DFT results

1. LaAuO$_{2}$ (Pnnm, No. 58), biaxial ε$_{∥}$ = +1.5%, (010) plane: optB88-vdW V/N 17.5 Å³ per atom